Calculated properties

DD-RSH-CAM with spin-orbit coupling predicts that rhombohedral silver tantalate (AgTaO3) in R-3, No. 148 has a calculated DD-RSH-CAM direct–fundamental gap difference E_g,dir − E_g of 0.06 eV.